Simulation summary

With hybrid DFT (HSE06), we obtain for an isolated sheet of trigonal Co2NiTe6 (space group P-31m) (2-layer-thick film) an average DOS within approximately ±0.2 eV of the Fermi level of 0.260 states/eV per atom. Calculations on the (001) face of orthorhombic HfPdAu2 (space group Pmmn) (film thickness 5.0 Å) with DFT (r2SCAN) yield an average DOS within approximately ±0.2 eV of the Fermi level of 0.509 states/eV per atom. With TASK, we obtain for monoclinic La3Ru2Cu4 (space group C2/m) an average DOS within approximately ±0.2 eV of the Fermi level of 0.536 states/eV per atom. With v2-sregTM, we obtain for the (110) face of orthorhombic YSc2CuAl3Ge2 (space group Amm2) (film thickness 7.6 Å) an average DOS within approximately ±0.2 eV of the Fermi level of 0.558 states/eV per atom. With DFT (r2SCAN), we obtain for the (101) face of tetragonal Rh5Al (space group P4/mmm) (film thickness 10.6 Å) an average DOS within approximately ±0.2 eV of the Fermi level of 1.175 states/eV per atom. With DFT-PBEsol, we obtain for a (100) thin film of SrPd2InSn (thickness ≈ 9 Å, indices referred to the ordered cell, Ge substituted for the outermost Sn) an average DOS within approximately ±0.2 eV of the Fermi level of 0.596 states/eV per atom. Calculations on orthorhombic W3Mo2Ni (space group Amm2) with hybrid DFT (HSE06) yield an average DOS within approximately ±0.2 eV of the Fermi level of 0.454 states/eV per atom. Calculations on the (110) face of monoclinic Au2Ag7Ga2 (space group C2/m) (film thickness 4.6 Å) with DFT (LDA) yield an average DOS within approximately ±0.2 eV of the Fermi level of 0.323 states/eV per atom.